{"compound": "SrHf₃As₄", "space_group": "P6₃/mmc, no. 194", "method": "r²SCAN", "mean Bader charge on strontium atoms [e]": 1.37, "mean Bader charge on hafnium atoms [e]": 1.78, "mean Bader charge on arsenic atoms [e]": -1.68}
{"compound": "YPtZn", "space_group": "Pnma, no. 62", "method": "r²SCAN", "mean Bader charge on yttrium atoms [e]": 1.75, "mean Bader charge on platinum atoms [e]": -1.81, "mean Bader charge on zinc atoms [e]": 0.06}